Crystal  Symmetry  Case  Functional  Remark  Result
Sc2TiAuC  P4/mmm  at 4 GPa  PET-OMat-S (machine-learned potential)  -  volume 16.4 Å³ per atom
AsCuGa₂S₂  I4̄m2  -  SCAN+rVV10  -  calculated band gap 0.29 eV
Ga₂MgTe₄  I4̄  -  RS-DDH  -  calculated band gap 2.08 eV
ordered Sr₀.₅Ca₀.₅O  I4₁/amd  -3% uniaxial strain parallel to [110]  DFT-PBEsol  without LO-TO splitting  top optical phonon 358 cm⁻¹